[DFT (LDA)] titanium monosilicide (space group Cmmm), (100)-oriented surface, 5.4 Å film: work function Φ = 4.19 eV